gas-phase reaction Sb(nPr)3 → Sb(nPr)2 + nPr by a collision-limit estimate on CCSD(T)//PBE0-D3(BJ) (remark: not checked against measurements) → log10 of the upper-bound first-order rate constant (s⁻¹) in the high-pressure limit at 200 °C -5.9, log10 of the upper-bound first-order rate constant (s⁻¹) in the high-pressure limit at 300 °C -1.3, log10 of the upper-bound first-order rate constant (s⁻¹) in the high-pressure limit at 400 °C 2.0
P42/nmc tetragonal ZrO₂:(Sc,F), Sc on 12.5% of cation sites, F on 6.25% of anion sites, stress-free, one quasi-random Zr28Sc4O60F4 cell by r²SCAN+rVV10 → average effective coordination number of Sc 6.4, mean Sc bond length 2.133 Å, average effective coordination number of Zr 6.6, mean Zr bond length 2.148 Å, average effective coordination number of O 3.3, mean O bond length 2.144 Å
gas-phase reaction GaMe2(Me-amd) → GaMe(Me-amd) + Me, Me-amd: N,N'-dimethylacetamidinato by r²SCAN-D4//PBE0-D3(BJ) (remark: not checked against measurements) → BDE_298 298.7 kJ/mol
Si, substitutional silver dopant, charge -1, spin 1, about C3v symmetry, nucleus: Si with 4 Si at 2.35 to 2.36 Å, 3.85 Å from the atom with the most spin, mean of 6 alike by DD-PBE0 on HSE06 geometries (remark: the ground state is unsure) → net unpaired spin inside the atomic Voronoi polyhedron 0.038 electrons
one F atom replacing one O atom in amorphous In-Ga-Zn oxide (In:Ga:Zn atomic ratio 3:2:1), charge +1, as a fluoride ion, with F bonded to In at 2.21 Å, In at 2.29 Å, In at 2.31 Å by r2SCAN (remark: a learned potential made the glass) → highest harmonic vibrational frequency of the defect atoms (host fixed) 321 cm-1, Bader charge on that F atom -0.79 e
O-vacancy defect near the interface of an amorphous HfO₂ film on amorphous InGaZn₄O₇, 0.6 Å into the amorphous InGaZn4O7 from interface 1, total charge 0, reaction: the O vacancy + H2 → 2 H on its cations by r2SCAN (remark: one path at one site in one model; the H2 is bound to the site; the reactants have a lower arrangement; the products have a lower arrangement; not checked against measurements) → reaction energy -1.32 eV
InMe3 adsorbed on bare β-Si3N4(0001), coverage 0.67 per nm², reacted: split into In (on N) and 3 × CH3 (on Si), 3 In-C bonds opened by ωB97M-V//r²SCAN+rVV10 (remark: not checked against measurements; the surface is metastable, as it has a lower form; other products may be lower) → reaction energy for chemisorption from the gas, with reaction at the surface (negative = exothermic) -7.44 eV
amorphous InGaZnO4, O atom (bonded to 2 In, 1 Ga and 1 Zn; 3.13 Å from the defect) at interstitial H (charge -1; as a hydroxyl; nearest metals Ga at 2.3 Å, Ga at 2.4 Å, Zn at 2.4 Å, In at 2.6 Å and Zn at 2.7 Å) by HSE06 on r²SCAN geometries (remark: such values missed their lab check; a learned potential made the glass; it may ionize in a larger cell; metals trap two of the electrons, and in HSE06 such forms are almost never as stable as charge +1; includes a lasting rearrangement of the glass) → C_Q (e²qQ/h) of ¹⁷O -2.92 MHz
the gas-phase dissociative electron attachment e⁻ + TeH(SMe) → Te(SMe) + H⁻ by PBE0-D3(BJ)//ωB97X-D3(BJ) (remark: not checked against measurements) → thermodynamic threshold (T = 0 K) 1.86 eV
zinc-blende GaP (F-43m), C on Ga's site, charge -1, C relaxed off the site, no free-carrier scattering, 1e20 defects/cm³ by r²SCAN + T-matrix and Boltzmann transport (remark: this method missed its lab check on dopants that give free carriers; the defect's scattering is probably a little low) → reduction in lattice thermal conductivity at 300 K 60 %, defect contribution to the thermal resistivity at 300 K 15 m K/kW
isolated Ru adatom on Ru-doped Mo(110) (25% substitution in the first layer) by PBEsol (remark: not checked against measurements; the added element's arrangement is assumed) → lowest hopping diffusion barrier 0.884 eV
H2 adsorbed on N/Ti-terminated TiN(100) by rev-vdW-DF2 (remark: this method missed its lab check on binding energies) → Gibbs adsorption energy within the harmonic approximation at 200 °C and 10 Pa 0.79 eV, Gibbs adsorption energy within the harmonic approximation at 300 °C and 10 Pa 0.97 eV, Gibbs adsorption energy within the harmonic approximation at 400 °C and 10 Pa 1.14 eV